{"formula": "stannite SnCdCu2S4", "sg": "I-42m", "xc": "HSE06 hybrid DFT", "net magnetization [Bohr magnetons per atom]": 0.00}
{"formula": "Ni3TeO6", "sg": "Ia-3", "case": "temperature: 300", "xc": "Boltzmann equation in PET-OMat, on a structure that the potential relaxed and DFT didn't", "MLIP-BTE ⟨κ_lat⟩ at room temperature [W m⁻¹ K⁻¹]": 5.57, "MLIP-BTE lattice thermal conductivity κL in the best-conducting direction at room temperature [W m⁻¹ K⁻¹]": 5.57, "lowest directional lattice thermal conductivity at room temperature from the Boltzmann transport equation with a machine-learning interatomic potential [W m⁻¹ K⁻¹]": 5.57, "max/min LTC anisotropy at room temperature (MLIP-BTE)": 1.00, "average isotopically pure lattice thermal conductivity at room temperature (BTE, machine-learning potential) [W m⁻¹ K⁻¹]": 5.59, "avg. phonon linewidth/frequency (300 K, BTE, ML potential) [%]": 2.87}
{"formula": "Zn2Th2Te", "sg": "R-3m", "case": "(01-18) slab", "xc": "r2SCAN+rVV10", "work function Φ [eV]": 3.68}
{"formula": "SiAs4Se8", "sg": "C222", "xc": "r2SCAN+rVV10", "volume per atom [Å3/atom]": 44.6}